DFT results

Pd5Sn intermetallic (#65)
functional: r2SCAN-L
N(E) within ~0.2 eV of EF: 0.612 states/eV per atom

Ti3RhZn2 (P4mm), (110) surface, 8.8 Å film
functional: DFT-PBEsol
work function Φ: 4.5 eV